When Fe5Ni (Cmmm) is calculated with r2SCAN meta-GGA, the magnetic moment per atom is 2.28 μ_B/atom. When CoFeNi2 (No. 166) is calculated with DFT (PBEsol), the magnetic moment per atom is 1.34 μ_B/atom. When N2VW (No. 123) is calculated with r2SCAN meta-GGA (remark: doubtful), the magnetic moment per atom is 0.31 μ_B/atom. When Fe8Hf3W (No. 156) is calculated with DFT (PBEsol), the magnetic moment per atom is 0.92 μ_B/atom. When Fe4N (Pm-3m) (-0.5% uniaxial strain along [001]) is calculated with DFT (PBEsol) (remark: doubtful), the magnetic moment per atom is 1.57 μ_B/atom. Experimentally, unstrained Fe4N (γ', Pm-3m) has a saturation moment per atom of 1.8 μB (0 K). When Co3Fe (No. 221) is calculated with DFT (PBE), the magnetic moment per atom is 1.88 μ_B/atom. We ran DFT-LDA on AgCo6Ni (No. 187) and found that its magnetic moment per atom is 1.33 μ_B/atom. When Ni5Pd2Pt (No. 65) (cell parameters taken from Fe2PtNi5) is calculated with DFT (PBEsol), the magnetic moment per atom is 0.52 μ_B/atom. When AlFeLa2O6 (No. 123) is calculated with rev-vdW-DF2, the magnetic moment per atom is 0.22 μ_B/atom. When AsLu2Ni12P6 (No. 6) is calculated with DFT (PBE), the magnetic moment per atom is 0.00 μ_B/atom. We ran r2SCAN meta-GGA on Ni3Sb (No. 225) (cell parameters taken from Ni3Al) and found that its magnetic moment per atom is 0.00 μ_B/atom. When Fe5Pt3 (No. 99) (under 12 GPa pressure) is calculated with DFT-LDA, the magnetic moment per atom is 1.43 μ_B/atom.